* Cl solute at the Σ5(310)[001] STGB in bcc Mo, A = 0.78 nm² per solute: RPBE (remark: only its sign in r2SCAN was checked against measurements) Rice-Wang change in work of separation per solute atom, solute at its most stable site on either fracture surface (negative if embrittling) -4.72 eV
* fcc Rh symmetric tilt Σ5 (210)/[001] GB with Ru solute, A = 0.81 nm² per solute: GGA-PBEsol (remark: only its sign in r2SCAN was checked against measurements) Rice-Wang change in work of separation per solute atom, solute at its most stable site on either fracture surface (negative if embrittling) 0.00 eV